{"compound": "Nb4Cu3Rh", "space_group": "Pmmm, No. 47", "method": "PET-OMat-S (machine-learned potential)", "Hill shear modulus [GPa]": 53.49, "isotropic Young's modulus in the Voigt–Reuss–Hill (VRH) scheme [GPa]": 145.2, "ν (Hill average)": 0.357, "polycrystalline longitudinal sound velocity [km s⁻¹]": 5.180, "speed of sound (shear waves, polycrystal) [km s⁻¹]": 2.440, "θD from the mean sound velocity [K]": 328.8}